Computed values

LC-ωPBE-D3(BJ)/SMD//B3LYP-D4 gives acid hydrolysis of the Si-O bond in the Si(CH2Cl)(CH3)2-OSiH3 cluster model of a silylated oxide or low-k film by H3O⁺ in aqueous solution (direct reaction in 1 M etchant without forming an adduct, 3 extra explicit solvent waters) (remark: this method missed its lab check; the change with temperature is unreliable; probably too high, as the hydronium must stay beside the bond) a log10 k (Eyring, per bond, k in s⁻¹, 80 °C, 1 M etchant) of -3.1 and a log10 k (Eyring, per bond, k in s⁻¹, 160 °C, 1 M etchant) of -1.5.
PBE0-D3(BJ)/SMD//B3LYP-D4 gives the aqueous cleavage of the Hf-O bond of Hf(OH)3-OZr(OH)3 (a cluster model of doped or mixed HfO2) by F⁻ (extra explicit waters: 3, etchant: 1 M, path: new group binds to the metal first) (remark: this method missed its lab check; the metal has fewer neighbors than in many solids, so may react far more easily than its film; the metal may hold too few waters; ωB97M-V's barriers on metals are below measured ones; forms with a further bridge, which can be much lower, were left out) a log10 k (Eyring, per bond, k in s⁻¹, 25 °C, 1 M etchant) of 4.0.
r2SCAN-D4/SMD//B3LYP-D4 predicts that the aqueous cleavage of the Si-O bond of Si-OH at a corner of the cage Si4O6, whose other corners bear H (a cluster model of SiO2) by water (helped by H3PO4) (plus 3 explicit H2O, etchant conc. 1 M, proceeding associatively) (remark: this method missed its lab check; the change with temperature is unreliable; a structure keeps a stray imaginary mode) has a log10 k (Eyring, per bond, k in s⁻¹, 80 °C, 1 M etchant) of 4.0 and a log10 k (Eyring, per bond, k in s⁻¹, 160 °C, 1 M etchant) of 3.7.
r2SCAN-D4/SMD//B3LYP-D4 predicts that the aqueous cleavage of the Zr-O bond of Zr(OH)3-OZr(OH)3 (a cluster model of ZrO2) by HF2⁻ with NH4⁺ (3 further explicit waters, etchant at 1 mol/L, its parts already together, a path on which the metal first binds the new group) (remark: this method missed its lab check; the change with temperature is unreliable; the metal has fewer neighbors than in many solids, so may react far more easily than its film; the metal may hold too few waters; ωB97M-V's barriers on metals are below measured ones; forms with a further bridge, which can be much lower, were left out) has a decadic logarithm of the Eyring–Polanyi rate per bond in s⁻¹ at 80 °C with the pre-formed etchant complex at 1 mol dm⁻³ of 6.4.
LC-ωPBE-D3(BJ)/SMD//B3LYP-D4 gives Si-F bond cleavage in Si(SiH3)3-F (cluster model of halogen-etched Si) by aqueous OH⁻ (plus 6 explicit H2O, etchant conc. 1 M, proceeding associatively) (remark: this method missed its lab check; the change with temperature is unreliable) a log10 k (Eyring, per bond, k in s⁻¹, 80 °C, 1 M etchant) of 10.3.
ωB97M-V/C-PCM//B3LYP-D4 predicts that the aqueous oxidation of the Si-H bond of Si(GeH3)(SiH3)2-H (a cluster model of SiGe) by H2O2 (3 further explicit waters, etchant at 1 mol/L, multistep oxidation) (remark: this method missed its lab check; the change with temperature is unreliable) has a log10 k (Eyring, per bond, k in s⁻¹, 80 °C, 1 M etchant) of -10.0.
LC-ωPBE-D3(BJ)/SMD//B3LYP-D4 predicts that acid-assisted Si–F hydrolysis of Si(OH)3-F in water (acid: H3O⁺) (no further explicit waters, etchant at 1 mol/L, associative path) (remark: this method missed its lab check; the change with temperature is unreliable; with so few waters the barrier may be far off) has a log10 k (Eyring, per bond, k in s⁻¹, 80 °C, 1 M etchant) of -8.4 and a log10 k (Eyring, per bond, k in s⁻¹, 160 °C, 1 M etchant) of -5.6.
PBE0-D3(BJ)/SMD//B3LYP-D4 predicts that the aqueous oxidation of the Si-Si bond of SiF3-SiH2BH3⁻ (a cluster model of boron-doped silicon) by peracetic acid (3 additional explicit water molecules, 1 M etchant, stepwise oxidation) (remark: this method missed its lab check; the change with temperature is unreliable) has a log10 k (Eyring, per bond, k in s⁻¹, 80 °C, 1 M etchant) of 2.9.
r2SCAN-D4/SMD//B3LYP-D4 gives Si-Si bond cleavage in SiH(OSiH3)2-SiH3 (a cluster model of the native oxide on silicon) by OH⁻ in aqueous solution (plus 3 explicit H2O, etchant conc. 1 M, proceeding associatively) (remark: this method missed its lab check; the change with temperature is unreliable) a log10 k (Eyring, per bond, k in s⁻¹, 80 °C, 1 M etchant) of 6.6.
r2SCAN-D4/SMD//B3LYP-D4 predicts that the wet-etch step in which liquid water breaks the Si-H bond of the silicon model cluster Si(SiH3)3-H (direct mechanism in pure water, no adduct, 6 extra explicit H2O) (remark: this method missed its lab check; the change with temperature is unreliable) has a common logarithm of the transition-state theory (TST) rate per bond per second in pure water at 80 °C of -7.5 and a common logarithm of the transition-state theory (TST) rate per bond per second in pure water at 160 °C of -5.3.
PBE0-D3(BJ)/SMD//B3LYP-D4 predicts that Si–O bond cleavage in the low-k organosilicate cluster model Si(CH3)2(OH)–OSi(OH)3 by HF2⁻ with NH4⁺ in aqueous solution (associative mechanism, 3 additional explicit waters, preformed etchant complex at 1 mol/L) (remark: this method missed its lab check; the change with temperature is unreliable) has a decadic logarithm of the Eyring–Polanyi rate per bond in s⁻¹ at 80 °C with the pre-formed etchant complex at 1 mol dm⁻³ of 0.8.
PBE0-D3(BJ)/SMD//B3LYP-D4 gives the aqueous Ge–Si oxidation reaction between H2SO5 and the GeH(OH)2–SiH3 molecular cluster model of SiGe (stepwise oxidation by 1 molar preassociated etchant with 3 added explicit waters) (remark: this method missed its lab check; the change with temperature is unreliable; ωB97M-V's barriers for Ge and SiGe are far above those from measured etch rates) a decadic logarithm of the Eyring–Polanyi rate per bond in s⁻¹ at 80 °C with the pre-formed etchant complex at 1 mol dm⁻³ of 0.4 and a decadic logarithm of the Eyring–Polanyi rate per bond in s⁻¹ at 130 °C with the pre-formed etchant complex at 1 mol dm⁻³ of 0.7.
PBE0-D3(BJ)/SMD//B3LYP-D4 gives the aqueous cleavage of the Si-O bond of Si(OSiH3)(OH)F-OSiH3 (a cluster model of SiO2) by HO2⁻ (keeping its O-O bond) (3 further explicit waters, etchant at 1 mol/L, associative path) (remark: this method missed its lab check; the change with temperature is unreliable) a log10 k (Eyring, per bond, k in s⁻¹, 80 °C, 1 M etchant) of 2.7.
ωB97M-V/C-PCM//B3LYP-D4 gives the water-phase oxidation of Ge-H in the germanium model cluster GeH2(GeH3)-H by H2O2 with HF (microsolvated by 3 additional waters, 1 M etchant with its components preassociated, oxidation in a single step) (remark: this method missed its lab check; the change with temperature is unreliable; B3LYP-D4 and ωB97M-V disagree, so the saddle may be misplaced; probably too high, as this functional overestimates saddles with a long O-O bond; ωB97M-V's barriers for Ge and SiGe are far above those from measured etch rates) a decadic logarithm of the Eyring–Polanyi rate per bond in s⁻¹ at 80 °C with the pre-formed etchant complex at 1 mol dm⁻³ of -13.2.
PBE0-D3(BJ)/SMD//B3LYP-D4 predicts that the aqueous cleavage of the Si-Ge bond of Si(OH)2-Ge on an edge of a ten-atom cage cut from silicon and capped with H, as on a (100) face, with Si elsewhere (a cluster model of SiGe) by F⁻ (plus 3 explicit H2O, etchant conc. 1 M, proceeding associatively) (remark: this method missed its lab check; the change with temperature is unreliable; ωB97M-V's barriers for Ge and SiGe are far above those from measured etch rates) has a log10 k (Eyring, per bond, k in s⁻¹, 80 °C, 1 M etchant) of 4.9.
LC-ωPBE-D3(BJ)/SMD//B3LYP-D4 predicts that the aqueous cleavage of the Ge-Si bond of Ge(OH)2-Si on an edge of a ten-atom cage cut from silicon and capped with H, as on a (100) face, with Si elsewhere (a cluster model of SiGe) by HF2⁻ (plus 3 explicit H2O, etchant conc. 1 M, proceeding associatively) (remark: this method missed its lab check; the change with temperature is unreliable; ωB97M-V's barriers for Ge and SiGe are far above those from measured etch rates) has a log10 k (Eyring, per bond, k in s⁻¹, 80 °C, 1 M etchant) of -9.1.
ωB97M-V/C-PCM//B3LYP-D4 gives aqueous Si-Ge scission with F⁻ as the etching species (Si(GeH3)(OH)F-GeH3 cluster for SiGe) (plus 3 explicit H2O, etchant conc. 1 M, proceeding associatively) (remark: this method missed its lab check; the change with temperature is unreliable; ωB97M-V's barriers for Ge and SiGe are far above those from measured etch rates) a log10 k (Eyring, per bond, k in s⁻¹, 80 °C, 1 M etchant) of 8.7.
PBE0-D3(BJ)/SMD//B3LYP-D4 predicts that the aqueous cleavage of the Si-H bond of Si-H at a corner of a ten-atom cage cut from silicon and capped with H, as on a (111) face (a cluster model of silicon) by OH⁻ with N(CH3)4⁺ (associative mechanism, 3 additional explicit waters, preformed etchant complex at 1 mol/L) (remark: this method missed its lab check; the change with temperature is unreliable) has a decadic logarithm of the Eyring–Polanyi rate per bond in s⁻¹ at 80 °C with the pre-formed etchant complex at 1 mol dm⁻³ of 1.3.
r2SCAN-D4/SMD//B3LYP-D4 gives the aqueous cleavage of the B-O bond of B(OH)2-OSi(OH)3 (a cluster model of borosilicate glass) by H3PO4 (4 further explicit waters, etchant at 1 mol/L, associative path) (remark: this method missed its lab check; the change with temperature is unreliable) a log10 k (Eyring, per bond, k in s⁻¹, 80 °C, 1 M etchant) of 4.2 and a log10 k (Eyring, per bond, k in s⁻¹, 160 °C, 1 M etchant) of 3.8.
LC-ωPBE-D3(BJ)/SMD//B3LYP-D4 predicts that the Hf–N hydrolysis step in wet etching of surface-oxidized hafnium nitride by aqueous acid (H3O⁺ on the Hf(OH)3-NHHf(OH)3 cluster) (3 extra explicit H2O, [etchant] = 1 M, hydrolysis pathway) (remark: this method missed its lab check; the change with temperature is unreliable; the vibrations don't confirm a saddle; the metal has fewer neighbors than in many solids, so may react far more easily than its film; the metal may hold too few waters; ωB97M-V's barriers on metals are below measured ones; forms with a further bridge, which can be much lower, were left out) has a log10 k (Eyring, per bond, k in s⁻¹, 80 °C, 1 M etchant) of 4.4 and a log10 k (Eyring, per bond, k in s⁻¹, 160 °C, 1 M etchant) of 6.1.
PBE0-D3(BJ)/SMD//B3LYP-D4 predicts that the aqueous cleavage of the Si-Si bond of SiH3-SiH3 (a cluster model of silicon) by F⁻ (4 further explicit waters, etchant at 1 mol/L, associative path) (remark: this method missed its lab check; the change with temperature is unreliable; rough, as its top isn't a saddle) has a log10 k (Eyring, per bond, k in s⁻¹, 80 °C, 1 M etchant) of -1.9.
PBE0-D3(BJ)/SMD//B3LYP-D4 gives OH⁻-induced Ge–Ge cleavage of Ge(OH)2F-GeH3 in water (cluster model for Ge) (plus 3 explicit H2O, etchant conc. 1 M, proceeding associatively) (remark: this method missed its lab check; the change with temperature is unreliable; ωB97M-V's barriers for Ge and SiGe are far above those from measured etch rates) a log10 k (Eyring, per bond, k in s⁻¹, 80 °C, 1 M etchant) of 0.3.
r2SCAN-D4/SMD//B3LYP-D4 gives NH3-assisted hydrolysis of the Si-O bond in Si(OH)3-OB(OH)2 (a borosilicate glass cluster model) in aqueous solution (plus 3 explicit H2O, etchant conc. 1 M, proceeding associatively) (remark: this method missed its lab check; the change with temperature is unreliable) a log10 k (Eyring, per bond, k in s⁻¹, 80 °C, 1 M etchant) of 4.4.
LC-ωPBE-D3(BJ)/SMD//B3LYP-D4 gives the aqueous cleavage of the Ga-O bond of Ga(OH)2(H2O)-OIn(OH)2(H2O) (a cluster model of an oxide of In, Ga, Zn or Sn, such as IGZO or ITO) by H2O2 (keeping its O-O bond) (extra explicit waters: 3, etchant: 1 M, path: new group binds to the metal first) (remark: this method missed its lab check; the change with temperature is unreliable; the metal has fewer neighbors than in many solids, so may react far more easily than its film; the metal may hold too few waters; ωB97M-V's barriers on metals are below measured ones; forms with a further bridge, which can be much lower, were left out) a log10 k (Eyring, per bond, k in s⁻¹, 80 °C, 1 M etchant) of 6.6.